crystal  system  theory  remark  E_f + Em (lowest formation energy, long-range migration barrier), q = +1 [eV]
H_i in a-In-Mg-O (In:Mg = 5:1)  145-atom model no. 5, EF = E_CBM, chemical potential from ½H2  DFT (r2SCAN)  a learned potential made the glass; the activation energy is too high, to judge by measurements on In-Ga-Zn oxides  -0.42
H at an interstitial site in amorphous InGaZnO4 formed by cooling at 270 K/ps  168-atom model no. 8, EF = E_CBM, chemical potential from ½H2  hybrid DFT (HSE06)  a learned potential made the glass; the activation energy is too high, to judge by measurements  0.06
hydrogen interstitial (H_i) in a-In-Ga-Zn-O with In:Ga:Zn = 10:1:1  177-atom model no. 5, EF = E_CBM, chemical potential from ½H2  HISS  a learned potential made the glass; the activation energy is too high, to judge by measurements  0.11
hydrogen interstitial (H_i) in a-In-Ga-Zn-O with In:Ga:Zn = 1:2:1  171-atom model no. 3, EF = E_CBM, chemical potential from ½H2  HISS  a learned potential made the glass; the activation energy is too high, to judge by measurements  0.88
H_i in a-In-Ga-O (In:Ga = 1:1)  180-atom model no. 1, EF = E_CBM, chemical potential from ½H2  DFT (r2SCAN)  a learned potential made the glass; the activation energy is too high, to judge by measurements  -0.04
H_i in a-In-Zn-O (In:Zn = 2:1)  168-atom model no. 7, EF = E_CBM, chemical potential from ½H2  HISS  a learned potential made the glass; the activation energy is too high, to judge by measurements  0.17
H_i in a-In-Sn-O (In:Sn = 5:1)  155-atom model no. 6, EF = E_CBM, chemical potential from ½H2  DD-PBE0  a learned potential made the glass; the activation energy is too high, to judge by measurements on In-Ga-Zn oxides  -0.19
interstitial H in amorphous In-Ga-Zn oxide (In:Ga:Zn = 4:2:3)  168-atom sample no. 5, Fermi level at the conduction band minimum, against ½H2  hybrid DFT (HSE06)  a learned potential made the glass; the activation energy is too high, to judge by measurements  0.19
interstitial H in amorphous In-Si oxide (In:Si = 14:1)  152-atom sample no. 3, Fermi level at the conduction band minimum, against ½H2  hybrid DFT (HSE06)  a learned potential made the glass; the activation energy is too high, to judge by measurements on In-Ga-Zn oxides  -0.33
hydrogen interstitial (H_i) in a-In-Si-Zn-O with In:Si:Zn = 3:1:2  145-atom model no. 1, EF = E_CBM, chemical potential from ½H2  DFT (r2SCAN)  a learned potential made the glass; the activation energy is too high, to judge by measurements on In-Ga-Zn oxides  0.06
interstitial H in amorphous In-W oxide (In:W = 14:1)  mean over samples, Fermi level at the conduction band minimum, against ½H2  DFT (r2SCAN)  a learned potential made the glass; the activation energy is too high, to judge by measurements on In-Ga-Zn oxides  -0.25
interstitial H in amorphous In-Ti oxide (In:Ti = 5:1)  155-atom sample no. 1, Fermi level at the conduction band minimum, against ½H2  hybrid DFT (HSE06)  a learned potential made the glass; the activation energy is too high, to judge by measurements on In-Ga-Zn oxides; the highest saddle's energy is only estimated  0.17